Simulation summary

When Hg$_{4}$Te$_{3}$Se in P$\bar{4}$3m, cubic is calculated with LDA (remark: without LO-TO splitting), the top optical phonon is 158 cm-1.

When YGaAl$_{2}$N$_{4}$ in P3m1, trigonal (using the ScGaAl$_{2}$N$_{4}$ cell parameters) is calculated with PBE (remark: without LO-TO splitting), the top optical phonon is 829 cm-1.

When ScInN$_{2}$ in R$\bar{3}$m, rhombohedral (-0.5% (0001) biaxial strain) is calculated with PBE (remark: without LO-TO splitting), the top optical phonon is 600 cm-1.

We ran PBE on Ge-IV (remark: without LO-TO splitting) and found that its top optical phonon is 227 cm-1. In the lab, Ge (diamond, Fd-3m) shows a highest zone-centre phonon of 300.6 cm⁻¹ (Raman).